First-principles data

TaNbO5 (space group Pm) by DFT-r2SCAN → cell length a 3.842 Å, lattice parameter b 3.858 Å, c 6.797 Å, theoretical density 6.067 g/cc, ⟨dNN⟩ 1.925 Å, interaxial angle β in the conventional cell 105.9 deg